Computed values

Q: What does r2SCAN+rVV10 give for trigonal Bi2 Ca1 Mn2 [P-3m1, #164]?
A: The root-mean-square displacement of Ca along one axis at 0 K is 0.057 Å, the root-mean-square displacement of Mn along one axis at 0 K is 0.051 Å and the root-mean-square displacement of Bi along one axis at 0 K is 0.037 Å.

Q: What does r2SCAN give for hexagonal Ga1 N5 Sr6 [P63/mcm, #193]?
A: The optical dielectric constant is 5.38, the ε0 − ε∞ is 9.06, the n is 2.32, the linear birefringence is 0.142, the reflectivity below the band gap is 0.158 and the electronic polarizability volume is 35.5 Å³ per formula unit.